Simulation summary

Crystal  Symmetry  Case  Theory  Remark  Theoretical gap between the highest occupied and lowest unoccupied levels [eV]
In2Ga5As2Sb5  Imm2  -  DFT (PBEsol)  -  0.000
MnO3Sc  P21/c  nitrogen-on-oxygen substitution (NO) (site 1 of 3), 1/24 substitution  DFT (PBEsol)  not the ground state  0.000